harmonic transition-state theory on rev-vdW-DF2 gives I atom transfer from adsorbed AlI4 to the Al-terminated Al3Ti(110) surface, leaving AlI3* (remark: this method missed its lab check on barriers) a log10 of the reverse reaction rate per site in s⁻¹ at unit coverages and 300 °C of -1.8. PBEsol gives the band of the skeletal bend at C bonded to Mo and O (mixed with the skeletal bend at Mo bonded to five C and O; skeletal bend at O bonded to C and Hf; the 4th highest in wavenumber of 4 such; one mode per cell) at the reacting site after the step Mo(CO)6 → Mo(CO)5* + CO on hydroxylated monoclinic HfO2(-111), with 2.3 terminal OH and 2.3 bridging OH per nm² (1.3 nm² cell) (remark: such values missed their lab check in r2SCAN+rVV10; the product may have lower forms) a vibrational frequency in the harmonic approximation of 333 cm⁻¹. PBEsol predicts that the band of the in-plane vibration of H bonded to three Ir (the lower in wavenumber of 2 such; one mode per cell) at the reacting site before the step OMe* + H* → MeOH (earlier: MeOH dissociates at a bond to H) on adsorbate-free Ir(111) (A_cell = 1.0 nm²) (remark: not checked against measurements) has an IR intensity per cell with the field normal to the surface of 0.0 km/mol. ωB97M-V//r2SCAN+rVV10 predicts that the reaction Co(CO)3(NO) → Co(CO)2(NO)* + CO (neutral ligand's displacement) on hydroxylated α-Al2O3(0001) with 15.3 bridging OH/nm² (lateral cell area of 1.37 nm²) (remark: not checked against measurements; its electronic state is in doubt) has a reactant adsorption energy (negative if bound) of -0.52 eV, a reaction energy from separated reactants to separated products of 0.16 eV, a reaction energy from separated reactants to separated products, best site found of 0.05 eV, a reaction energy to the adsorbed product state, referenced to the separated reactants, before desorption of -0.07 eV and a product desorption energy of 0.23 eV. HSE06 ΔSCF predicts that a Si atom (bonded to 3 O at 1.59 to 1.64 Å and 1 F at 1.62 Å; bonded to the added F; 0.5 Å into the amorphous SiO2 from the interface) at an O vacancy with added H and F (charge +2; 0.9 Å into the amorphous InGaZnO4 from the interface) in a stack of SiO2 on InGaZnO4 (both amorphous, model 2) (remark: atoms' shifts narrowly missed their lab check; one small model of the interface; the frozen core made Si's shifts 12% too large in test molecules) has a change in the same atom's Si 2p binding energy on introducing the defect of 1.72 eV. r2SCAN on HSE06 geometries gives the magnesium–cadmium complex (Mg_Ga–Cd_Ga) in alpha-gallium nitride (charge -1, spin 1/2, about Cs symmetry, nucleus: Ga with 4 N at 1.92 to 1.97 Å, 4.43 Å from the atom with the most spin, mean of 2 alike) a ⁶⁹Ga nuclear quadrupole coupling eQV_zz/h of -9.82 MHz and a N↑ − N↓ in the atom's Voronoi cell of 0.001 electrons. ωB97M-V//ωB97X-D3(BJ) gives gaseous Rh(CH3CH2O)F5 (remark: spin-contaminated; a ground state's spin is unsure; a species has a lower, rearranged form) a ground-state spin multiplicity of 2. rev-vdW-DF2 gives SiH2N(CH3)2* dissociation into N(CH3)2* and SiH2* on the Si/Ti-terminated Ti5Si3(0001) surface (remark: not checked against measurements; the program warned about an electronic state) a reaction energy with each species adsorbed separately of 0.06 eV. HISS gives Zn-site W with added H close to the a-Al2O3/a-InGaZn4O7 interface (a-InGaZn4O7 side of interface 1, d = 2.7 Å) (remark: one site in one model; shallow levels aren't counted; includes a wider rearrangement of the stack) a stable charge state q for any EF in the a-InGaZn4O7 gap of 5 e. HSE06 on r2SCAN+rVV10 geometries gives 2H-MoTe2 (P63/mmc) with 6.25% of the Te atoms replaced by I (1.6×10²¹ cm⁻³) (bulk layered material, dopants in the neutral charge state, periodically repeated, pristine-host r2SCAN+rVV10 cell, 3m point symmetry at the dopant site, without SOC) (remark: not checked against measurements; another form is close in energy, and other methods may prefer it; its carriers are neither clearly free nor bound; the conduction band edge is ill-defined) an energy of the lowest split conduction-band-edge level in the doped crystal relative to the undoped edge of -0.673 eV, a CB-edge spectral weight in the lowest split level of 32 %, a change in energy on doping of the second-lowest level arising from the conduction band edge splitting of 0.135 eV and a spectral weight of the second-lowest level of the split conduction band edge of 50 %. optB86b-vdW on r2SCAN geometries gives Ir on Ru's site in RuTi (Pm-3m) (remark: not checked against measurements) a solution energy of Ir relative to bulk Ir and bulk Ru of -0.41 eV. PBEsol predicts that O interstitial diffusion within the plane of the Σ3 (111)[1-10] symmetric tilt GB in CsCl-type RhAl (remark: not checked against measurements) has a migration barrier in the easiest direction minus the bulk's, plus the segregation energy of -1.06 eV. binary-encounter-Bethe (BEB) theory on G0W0 levels//ωB97X-D3(BJ) predicts that gaseous ZnEt(OEt) (name: ethoxo(ethyl)zinc) (remark: not checked against measurements) has an electron-impact ionization rate constant (Maxwellian EEDF, Te = 2 eV) of 3.6e-16 m³/s, an electron-impact ionization rate constant (Maxwellian EEDF, Te = 3 eV) of 3e-15 m³/s, an electron-impact ionization rate constant (Maxwellian EEDF, Te = 5 eV) of 2e-14 m³/s and an electron-impact ionization rate constant (Maxwellian EEDF, Te = 10 eV) of 1.1e-13 m³/s. PBEsol ΔSCF on HSE06 geometries predicts that a Si atom (bonded to 4 N at 1.70 to 1.78 Å; 3.4 Å from the defect's centre; 3.2 Å into the amorphous Si3N4 from the interface at the N face (000-1) of GaN) at an N vacancy (charge +1; 4.0 Å into the amorphous Si3N4 from the interface at the N face (000-1) of GaN) in a stack of Si3N4 on polar GaN surfaces (remark: atoms' shifts narrowly missed their lab check; one small model of the interface; the frozen core made Si's shifts 12% too large in test molecules) has a change in the same atom's Si 2p binding energy on introducing the defect of 0.94 eV, an initial-state Si 2p binding energy shift relative to the same atom in the defect-free structure of 1.05 eV and a Si 2p chemical shift due to final-state effects, relative to the same atom in the defect-free system of -0.11 eV. r²SCAN predicts that B substituting for Si at the coincidence interface of tetragonal MoSi2(110) with Ru(0001) (A = 1.24 nm² per solute, coincidence lattice of 7:19 surface meshes, azimuthal rotation 4.2°, Ru strained by 1.6% and 1.3%) (remark: not checked against measurements; an idealized interface, with no sites tried inside the Ru; the conductor would break within itself first) has a fracture-surface segregation energy of a substitutional solute relative to bulk MoSi2, solute on the MoSi2 side (negative if bound) of -0.44 eV. r2SCAN with semicore states gives an O atom (bonded to 1 Ga and 2 Zn at 1.80 to 1.94 Å) (the higher in coupling of 2 such) in a-Ga-Zn-O (cation ratio Ga:Zn = 1:1) (undefected host, quenched structure no. 7) (remark: such values missed their lab check; a learned potential made the glass) a ¹⁷O quadrupole coupling constant (C_Q) of 4.49 MHz.